Simulation summary

1. NbVO5 (Pmn21), (1 0 0) surface, t_film = 5.6 Å: DFT (PBE) surface energy 0.4 J/m²
2. molybdenum diphosphide (Cmc21), (0 1 0) surface, t_film = 11.2 Å: DFT (PBE) surface energy 1.3 J/m²
3. In4As3Sb (P3m1), (11-20) surface, 11.1 Å film: PET-OMat-S+D3(BJ) (machine-learned potential) surface energy 0.5 J/m²
4. TiSiGe (C2/m), (1 0 0) surface, t_film = 20.6 Å: DFT-LDA (remark: doubtful: it includes the strain energy of another functional's geometry) surface energy 1.7 J/m²